According to PET-OMat-S (machine-learned potential), Fe3CoSi4 (space group R3) has an atomic volume of 11.0 Å3/atom.
At the r²SCAN+rVV10 level, BAl5N5Sb (space group P3m1) shows an atomic volume of 12.5 Å3/atom.
According to PET-MAD-S 1.6+D3(BJ) (machine-learned potential), CdNiLa2O6 (space group R3) (71% unlike-species pairs, R3 ordering) has an atomic volume of 13.2 Å3/atom.
According to PBEsol, PtCo2Fe (space group P4/mmm) has an atomic volume of 11.9 Å3/atom.